First-principles data

r2SCAN ΔSCF gives Sn on Zn's site in zinc-blende ZnSe (space group F-43m) (charge +2, atom: Sn with 4 Se at 2.56 Å, part of the defect) (remark: such values missed their lab check, which had only other elements; less sure, as charge may have moved towards the hole) a Sn 3d XPS chemical shift vs. Sn on the Zn site (q = 0) of 2.20 eV and a final-state component of the Sn 3d CLS (vs. Sn_Zn with q = 0) of -0.17 eV. PBEsol ΔSCF on r2SCAN geometries gives a Nb–Sn defect pair (Nb_Hf–Sn_Hf) in m-hafnia (charge +1, atom: Sn with 7 O at 2.02 to 2.52 Å, part of the defect) (remark: such values missed their lab check, which had only other elements) a Sn 3d XPS chemical shift vs. Sn on the Hf site (q = 0) of 0.17 eV.